{"compound": "LiScAs2O7", "space_group": "C2", "system": "+2.4% uniaxial strain along [100]", "method": "DFT-PBE", "computed E_g [eV]": 3.49}
{"compound": "NbV", "space_group": "Cmmm, #65", "method": "DFT-PBEsol", "lowest q = 0 optical phonon frequency ν_opt (minus sign if imaginary) [cm^-1]": 152.2}